{"formula": "Mg₂ZrPt₄Ge", "sg": "P4/mmm", "xc": "DFT (PBEsol)", "formation energy [eV/atom]": -0.7}
{"formula": "orthorhombic lanthanum orthotantalate", "xc": "SevenNet-0+D3(BJ) (machine-learned potential)", "formation energy [eV/atom]": -3.3}